Simulation summary

[DFT-PBE] Cl₆Cs₂CuGa (Fm3̄m) (remark: doubtful): density of states within about 0.2 eV of the Fermi level = 0.135 states/eV per atom
[DFT-PBEsol] BIn₂Sb₃ (Imm2): formation energy = 0.21 eV/atom
[PET-OMAD-S (machine-learned potential)] AuCuSn2 (C2/m), -2% uniaxial strain along [001]: energy relative to the unstrained cell = 2.936 meV/atom, uniaxial stress, positive in tension = -2.463 GPa
[DFT-PBEsol] CoRuGeSi (Pm) (remark: doubtful: it includes the strain energy of another functional's geometry): formation energy = -0.39 eV/atom
[PET-OMat-S (machine-learned potential)] AlGaIn₂Sb₄ (R3m): elastic constant C44 = 18.78 GPa
[PET-OMAD-S (machine-learned potential)] Pd₃Ti₂ (Cmcm): formation energy = -0.63 eV/atom
[DFT-PBE] LaO₆Pb₂Ta (R3): volume = 16.2 Å³/atom
[DFT-PBEsol] C₅Si₃W₂ (R3m): volume = 11.2 Å³/atom
[MS2] Au₂InNiSn (P3m1): computed band gap = 0.00 eV
[WC] Mg₂SSe (P4/mmm): electron effective mass = 0.31 m_e
[DFT-PBEsol] I₂OSr₂ (Cmmm): formation energy = -2.11 eV/atom
[DFT-PBE] Cr₅N₆Ta (Cm), in the ferromagnetic phase: computed band gap = 0.00 eV
[DFT-PBEsol] MnO₈Sr₃V (R3m): formation energy = -2.67 eV/atom
[PBE+D3] Li4CaSe2I2 (P4/mmm) (remark: without LO-TO splitting): highest zone-center phonon = 449 cm-1
[DFT-r2SCAN] Se₄Ti₅ (I4/m), (001) plane strained biaxially by +0.75%: volume = 18.4 Å³/atom
[PBE0@PBE] WMoS3Se, sheet, -0.8% uniaxial strain in its plane, at right angles to a shortest lattice vector (remark: doubtful): electron affinity = 3.52 eV
[DFT-r2SCAN] Co₂NiPd (P2₁/m) (remark: doubtful: it includes the strain energy of another functional's geometry): formation energy = 0.06 eV/atom
[PET-OMAD-S (machine-learned potential)] GaAlP2 (R3m): energy relative to the P-4m2 order = -1.157 meV/atom
[DFT-PBEsol] BiSb₃Te₆, freestanding sheet: electron affinity = 4.33 eV
[PET-OMAD-S (machine-learned potential)] Cd2PbSnS4 (Cmmm) (remark: without LO-TO splitting): highest zone-center phonon = 250 cm-1
[DFT-PBEsol] TiTa6 (R-3), +2.25% biaxial strain in the (0001) plane: strain normal to the (0001) plane = -2.305 %
[DFT-PBEsol] CoLi₂Mn₃O₈ (R3m), (0001) plane strained biaxially by +1%: strain normal to the (0001) plane = -0.808 %
[PET-OMat-S (machine-learned potential)] HfSi₄Ti₂W (Pm): formation energy = -0.58 eV/atom
[rigid-ion Morse (force field)] rutile tin(IV) oxide (P4₂/mnm), uniaxially strained by +3% along [001]: energy relative to the unstrained cell = 11.17 meV/atom, uniaxial stress, positive in tension = 9.872 GPa
[DFT (LDA)] Ti2VS4Se2, sheet: magnetic moment = 0.05 μB/atom
[DFT-PBEsol] Ti2HfMoC4 (P2/m): density of states within about 0.2 eV of the Fermi level = 0.384 states/eV per atom
[LDA+SOC] NbSSe (P6₃mc): density of states at the Fermi level = 0.994 states/eV per atom
[PET-OMAD-S (machine-learned potential)] Ga3P2Sb (I-4m2): bulk modulus = 66 GPa
[LAK] CuAl2-type RhZr₂, (001) plane strained biaxially by -0.75%: density of states within about 0.2 eV of the Fermi level = 1.202 states/eV per atom
[PBEsol+D3(BJ)] Al4PAs3 (Pmm2), +3% biaxial strain in the (001) plane, other dimensions held: computed band gap = 1.21 eV
[PW91] B1 indium mononitride, +2.4% (001) biaxial strain, out-of-plane dimension fixed (remark: doubtful): density of states within about 0.2 eV of the Fermi level = 0.037 states/eV per atom
[DFT-r2SCAN] AuSbSn₈ (C222), (001) plane strained biaxially by -0.8% (remark: doubtful: the k-mesh, or the interpolation on it, may be too coarse): density of states within about 0.2 eV of the Fermi level = 0.490 states/eV per atom